{"compound": "bare NiSi(010), in the setting Pnma, whose b is the shortest axis", "system": "surface Ni atom (bonded to 4 Si, and to O of the adsorbate; 0.1 Å above the adsorbate-free surface's top heavy atom) beside intact adsorbed HCOOH, coverage 0.89 per nm²", "method": "PBEsol ΔSCF on r2SCAN+rVV10 geometries", "remark": "its lab check passed, but had no case like this; the thin slab distorts; the surface is metastable, as it has a lower form", "Ni 2p3/2 binding energy shift relative to the substrate peak [eV]": -0.95}